Computed values

crystal, symmetry, case, method, remark, result, measured
Sn2Pb5Si, Pmm2, -, r²SCAN, -, density of states within about 0.2 eV of the Fermi level 0.206 states/eV per atom, -
CsRb3Cu2Sn2, Pm, -, GGA-PBEsol, -, density of states within about 0.2 eV of the Fermi level 0.704 states/eV per atom, -
FeRu2Rh, I-4m2, -, r²SCAN, not the ground state, density of states within about 0.2 eV of the Fermi level 1.018 states/eV per atom; mean Fermi velocity 3.739 10⁵ m/s; spin polarisation near the Fermi level 12.00 %; largest spin moment on one atom 3.042 μB; orbital moment of the most magnetic element 0.056 μB, -
Si4CSn3, Pmm2, +2% biaxial strain in the (001) plane, HSE, -, density of states within about 0.2 eV of the Fermi level 0.042 states/eV per atom, -
delta-Al3Ni2, -, applied [1-100]–[11-20] shear of +4.5%, HSE12, -, density of states within about 0.2 eV of the Fermi level 0.187 states/eV per atom, -
Cr3Pt4Cu, P4/mmm, -, PBEsol+SOC, not the ground state, "density of states within about 0.2 eV of the Fermi level 0.912 states/eV per atom; largest orbital moment on one atom, in size 0.009 μB", -
MgYIr4, F-43m, -, r²SCAN, -, density of states within about 0.2 eV of the Fermi level 0.874 states/eV per atom; shear modulus (Hill average) 61.11 GPa; Young's modulus (Hill average) 167.4 GPa; elastic constant C11 256.0 GPa; elastic constant C12 192.9 GPa; elastic constant C44 94.87 GPa, -
TaMoB, Cmcm, -, GGA-PBEsol, -, density of states within about 0.2 eV of the Fermi level 0.369 states/eV per atom, -
Rh5Co, P-3m1, "+1% biaxial strain in the (0001) plane, other dimensions held", HSE, -, density of states within about 0.2 eV of the Fermi level 0.735 states/eV per atom; spin polarisation near the Fermi level -11.93 %; largest spin moment on one atom 2.333 μB, -
Pt2Pd5, C2/m, -2% biaxial strain in the (001) plane, WC, -, density of states within about 0.2 eV of the Fermi level 1.896 states/eV per atom, -
Y3AgPd2Si2Ge, Amm2, +1% uniaxial deformation along [100], BLYP, -, density of states within about 0.2 eV of the Fermi level 0.576 states/eV per atom, -
Ga3AlAsBi3, Pmm2, -, r²SCAN, -, density of states within about 0.2 eV of the Fermi level 0.032 states/eV per atom; shear modulus (Hill average) 28.33 GPa; Young's modulus (Hill average) 71.21 GPa; Poisson's ratio (Hill average) 0.257; longitudinal speed of sound in a polycrystal 3.624 km/s; transverse speed of sound in a polycrystal 2.074 km/s, -
Fe3Al2, Fdd2, -0.8% biaxial strain in the (010) plane, GGA-PBEsol, -, "density of states within about 0.2 eV of the Fermi level 0.785 states/eV per atom; spin polarisation near the Fermi level -34.95 %; largest spin moment on one atom 2.026 μB; energy relative to the unstrained cell 1.569 meV/atom; mean in-plane stress, positive in tension -2.458 GPa", -
Ni3Co, P63/mmc, -1.2% biaxial strain in the (0001) plane, r²SCAN, -, "density of states within about 0.2 eV of the Fermi level 1.207 states/eV per atom; spin polarisation near the Fermi level -77.73 %; largest spin moment on one atom 2.068 μB; energy relative to the unstrained cell 4.430 meV/atom; mean in-plane stress, positive in tension -5.920 GPa", "unstrained Ni3Co (Fm-3m): ordered moment 1.9 μB (for Co, neutron diffraction)"
Ti2Mn2Co2GaAl, P-4m2, -, BLYP, -, density of states within about 0.2 eV of the Fermi level 1.069 states/eV per atom; spin polarisation near the Fermi level -88.37 %; largest spin moment on one atom 0.919 μB, -
Ti5AlC2, P-6m2, -, r²SCAN, -, density of states within about 0.2 eV of the Fermi level 0.424 states/eV per atom, -
RhAgNiAl5, P3m1, at 4 GPa, r²SCAN, -, density of states within about 0.2 eV of the Fermi level 0.210 states/eV per atom, -
NbCr3Al2C2, P3m1, "biaxial ε∥ = -3%, (0001) plane", HSE, "doubtful: the average over energy may be far from the value at the Fermi level itself, and can even change the other way", density of states within about 0.2 eV of the Fermi level 0.337 states/eV per atom, -
cubic NbC, -, "biaxial ε∥ = +0.8%, (110) plane", DFT-LDA, -, density of states within about 0.2 eV of the Fermi level 0.375 states/eV per atom; mean Fermi velocity 7.888 10⁵ m/s, -
Ag2Te2Se, C2/m, "biaxial ε∥ = -1.5%, (001) plane", DFT-LDA, -, density of states within about 0.2 eV of the Fermi level 0.528 states/eV per atom, -
La3LuTe2SeS, Pm, -, WC, -, density of states within about 0.2 eV of the Fermi level 0.398 states/eV per atom, -
Ta6PdPt, Pm-3, -, DFT-LDA, -, density of states within about 0.2 eV of the Fermi level 1.075 states/eV per atom, -
TiOCl, -, two-dimensional (2D) nanosheet, r²SCAN, -, density of states within about 0.2 eV of the Fermi level 0.540 states/eV per atom, -
NbRu2Cu, P4/mmm, with the lattice vectors of NbRu2Pt, r²SCAN, -, density of states within about 0.2 eV of the Fermi level 0.986 states/eV per atom; mean Fermi velocity 3.377 10⁵ m/s, -